Relaxed structures from a DFT study of In on P's site in InP (F-43m)

They can include metastable forms, forms that only their symmetry keeps from distorting, and reference structures, such as a clean host or a free molecule. Many lattices were held, and may come from another functional. Learned potentials proposed many of the starting structures, and made any amorphous part.

A supercell with the defect (109 In and 107 P atoms, charge +3, net moment 1 μB), relaxed in HSE06:
216
Lattice="0 0 17.7201 0 17.7203 0 -17.7203 0 0" pbc="T T T"
In -2.984 3.023 0.046
In -17.717 5.93 -0.001
In -5.913 5.918 0
In -14.685 14.758 0.013
In -2.163 17.046 0.677
P -16.222 13.264 1.427
P -10.333 1.483 1.478
P -4.503 1.512 1.468
P -16.159 1.553 1.549
P -13.249 4.468 1.499
P -7.411 4.458 1.465
P -1.478 4.464 1.484
P -16.239 7.386 1.477
P -10.333 7.401 1.477
P -4.436 7.388 1.475
P -13.279 10.324 1.463
P -7.389 10.329 1.481
P -1.474 10.309 1.473
P -10.333 13.281 1.476
P -4.445 13.272 1.481
P -13.247 16.244 1.476
P -7.415 16.24 1.48
In -2.955 11.77 2.931
In -5.927 14.781 2.939
In -8.877 0.007 2.964
In -11.794 2.96 2.966
In -5.985 3.017 2.993
In -0.013 3.024 2.97
In -14.757 5.928 2.963
In -8.874 5.927 2.964
In -2.969 5.933 2.971
In -17.713 8.847 2.962
In -11.805 8.865 2.962
In -5.911 8.859 2.958
In -14.73 11.772 2.961
In -8.856 11.813 2.956
In -11.788 14.751 2.969
In -14.685 17.707 2.962
In -3.11 0.263 3.221
In -17.417 14.462 3.259
P -13.274 1.485 4.447
P -7.399 1.475 4.443
P -16.23 4.447 4.44
P -10.332 4.44 4.44
P -4.437 4.441 4.437
P -13.282 7.395 4.437
P -7.388 7.393 4.434
P -1.473 7.387 4.438
P -16.246 10.335 4.431
P -10.331 10.343 4.43
P -4.43 10.335 4.431
P -13.294 13.291 4.429
P -7.374 13.297 4.424
P -10.333 16.245 4.439
P -4.445 16.239 4.449
P -1.43 1.569 4.522
P -1.519 13.262 4.459
P -16.222 16.294 4.457
In -11.798 0.004 5.919
In -5.934 0.016 5.939
In -14.76 2.962 5.917
In -8.869 2.966 5.925
In -17.714 5.921 5.917
In -11.812 5.914 5.916
In -5.92 5.921 5.918
In -14.759 8.861 5.915
In -8.863 8.866 5.912
In -2.958 8.856 5.91
In -17.713 11.772 5.948
In -11.807 11.809 5.911
In -5.908 11.814 5.906
In -14.73 14.759 5.948
In -8.856 14.764 5.907
In -0.007 0.01 5.969
In -2.978 3.021 5.978
In -2.955 14.789 5.951
P -16.233 1.485 7.397
P -10.336 1.481 7.396
P -4.434 1.482 7.395
P -13.289 4.435 7.39
P -7.386 4.436 7.391
P -1.461 4.463 7.413
P -16.238 7.389 7.389
P -10.334 7.389 7.386
P -4.432 7.388 7.388
P -13.285 10.336 7.384
P -7.383 10.34 7.38
P -1.485 10.319 7.401
P -16.246 13.29 7.385
P -10.331 13.29 7.377
P -4.43 13.289 7.385
P -7.389 16.239 7.391
P -1.474 16.247 7.411
P -13.279 16.257 7.396
In -14.761 0.005 8.87
In -8.857 0.007 8.862
In -2.963 0.01 8.874
In -17.717 2.961 8.868
In -11.816 2.961 8.867
In -5.916 2.964 8.869
In -14.763 5.909 8.865
In -8.864 5.913 8.864
In -2.962 5.922 8.875
In -17.714 8.848 8.872
In -11.811 8.859 8.862
In -5.914 8.862 8.858
In -14.759 11.805 8.859
In -8.863 11.808 8.854
In -2.958 11.81 8.864
In -17.713 14.758 8.873
In -11.806 14.758 8.855
In -5.911 14.763 8.862
P -13.292 1.478 10.342
P -7.386 1.48 10.337
P -1.474 1.48 10.334
P -16.244 4.43 10.341
P -10.336 4.433 10.337
P -4.431 4.433 10.339
P -13.289 7.385 10.335
P -7.385 7.386 10.334
P -1.47 7.375 10.346
P -16.238 10.331 10.331
P -10.334 10.334 10.331
P -4.432 10.331 10.332
P -13.283 13.283 10.325
P -7.388 13.286 10.327
P -1.473 13.282 10.333
P -16.239 16.243 10.334
P -10.333 16.243 10.319
P -4.436 16.245 10.332
In -17.717 0.001 11.79
In -11.791 0.008 11.791
In -5.913 0 11.802
In -2.96 2.949 11.801
In -14.764 2.962 11.813
In -8.861 2.96 11.81
In -17.715 5.9 11.821
In -11.812 5.91 11.81
In -5.914 5.91 11.81
In -2.962 8.845 11.799
In -14.763 8.855 11.811
In -8.864 8.856 11.808
In -17.714 11.803 11.799
In -11.812 11.804 11.806
In -5.92 11.801 11.799
In -2.969 14.749 11.787
In -14.757 14.757 11.792
In -8.875 14.756 11.792
P -16.248 1.457 13.297
P -10.336 1.48 13.283
P -4.438 1.48 13.288
P -13.292 4.429 13.291
P -7.386 4.433 13.287
P -1.493 4.418 13.302
P -16.244 7.379 13.291
P -10.336 7.383 13.287
P -4.431 7.381 13.287
P -13.289 10.33 13.286
P -7.386 10.329 13.284
P -1.462 10.307 13.258
P -16.23 13.28 13.273
P -10.332 13.28 13.28
P -4.438 13.283 13.278
P -13.249 16.221 13.252
P -1.478 16.237 13.256
P -7.412 16.256 13.261
In -14.679 0.005 14.695
In -17.69 2.985 14.735
In -2.978 11.744 14.699
In -5.987 14.726 14.701
In -0.013 14.75 14.696
In -2.985 17.674 14.697
In -8.873 0.002 14.755
In -11.801 2.965 14.755
In -5.919 2.959 14.761
In -14.764 5.907 14.759
In -8.861 5.91 14.76
In -2.96 5.919 14.771
In -17.717 8.852 14.759
In -11.816 8.853 14.759
In -5.916 8.851 14.756
In -14.76 11.803 14.758
In -8.869 11.795 14.754
In -11.794 14.754 14.76
P -13.28 1.477 16.243
P -7.405 1.489 16.231
P -10.335 4.437 16.24
P -4.438 4.431 16.24
P -13.292 7.379 16.242
P -7.386 7.383 16.24
P -1.474 7.386 16.24
P -16.233 10.324 16.235
P -10.336 10.324 16.239
P -4.434 10.326 16.238
P -1.431 13.201 16.153
P -13.274 13.273 16.235
P -7.4 13.277 16.245
P -16.159 16.172 16.168
P -10.333 16.243 16.237
P -4.506 16.252 16.204
P -1.529 1.4 16.32
P -16.248 4.423 16.263
In -17.188 0.341 17.379
In -3.112 14.505 17.456
In -11.786 0.011 17.709
In -5.994 0.001 17.718
In -14.679 3.026 17.715
In -8.873 2.965 17.718
In -11.791 5.93 17.712
In -2.963 8.847 17.71
In -14.762 8.85 17.715
In -8.857 8.858 17.714
In -11.798 11.801 17.716
In -5.933 11.782 17.704
In -0.008 11.752 17.71
In -8.877 14.756 17.713
